Boltzmann equation in PET-MAD, on a structure that the potential relaxed and DFT didn't gives AgCuB₂Se₄ (P222₁) (temperature: 300) a mean LTC at 300 K (phonon Boltzmann equation, machine-learned force field) of 1.54 W/mK, a largest eigenvalue of the κl tensor at 300 K (MLIP + BTE) of 1.61 W/mK, a lattice contribution to the thermal conductivity at 300 K, minimized over direction (Boltzmann equation, ML interatomic potential) of 1.47 W/mK, a max/min LTC anisotropy at 300 K (MLIP-BTE) of 1.10, a MLIP-BTE average κ_lat at 300 K with no isotope scattering of 1.61 W/mK and a mean frequency-normalised phonon linewidth at 300 K from MLIP-based Boltzmann transport of 3.09 %.
Boltzmann equation in PET-MAD, on a structure that the potential relaxed and DFT didn't predicts that ordered Rb₀.₂₅Na₀.₅Li₀.₂₅ScSi₂O₆ (C2/m) (temperature: 300) has a mean LTC at 300 K (phonon Boltzmann equation, machine-learned force field) of 2.41 W/mK, a largest eigenvalue of the κl tensor at 300 K (MLIP + BTE) of 3.61 W/mK, a lattice contribution to the thermal conductivity at 300 K, minimized over direction (Boltzmann equation, ML interatomic potential) of 1.42 W/mK, a max/min LTC anisotropy at 300 K (MLIP-BTE) of 2.54, a MLIP-BTE average κ_lat at 300 K with no isotope scattering of 2.42 W/mK and a mean frequency-normalised phonon linewidth at 300 K from MLIP-based Boltzmann transport of 2.94 %.